DFT results

| crystal | space group | system | theory | average DOS within approximately ±0.4 eV of the Fermi level [states/eV per atom] |
|---|---|---|---|---|
| Zn3Rb2GeAs4 | No. 21 | substitutional S on the As site, 12.5% S doping | PBE+D3(BJ) | 0.158 |